DFT results

ωB97X-D3(BJ) predicts that the reactant complex of the gas-phase protolysis Ru(acac)2(CO)2 + H2O2 → Ru(acac)(OOH)(CO)2 + Hacac (singlet; Hacac: acetylacetone (enol), acac: acetylacetonate) has an interatomic distance R(Ru-O) for the bond cleaved during the reaction of 2.05 Å, a MBO of the Ru–O bond that breaks in the reaction of 0.90, an interatomic distance R(H-O) for the bond cleaved during the reaction of 0.98 Å, a MBO of the H–O bond that breaks in the reaction of 0.95, a distance between the Ru and O atoms that become bonded in the reaction of 3.79 Å and a Ru–O Mayer BO (bond made in the reaction) of 0.00.